With PBEsol, we obtain for ZnCuPtSr (space group R3m) (+1.6% uniaxial strain parallel to [1-100]) a lowest optical phonon at the zone centre (negative if imaginary) of 67.44 cm⁻¹.

With PBEsol, we obtain for Mo₂VHf₂ (space group R-3m) (+1.2% uniaxial strain parallel to [11-20]) a volume of 16.9 Å³ per atom.

Calculations on Zn₃Cd₂S₂Se₃ (space group Imm2) ((001) biaxial strain, ε = +0.5%) with HSE06 yield a calculated band gap of 2.03 eV.

Calculations on In₂TeS₄ (space group C2/m) ((001) biaxial strain, ε = -2.25%) with LMBJ yield a calculated smallest direct gap of 1.863 eV.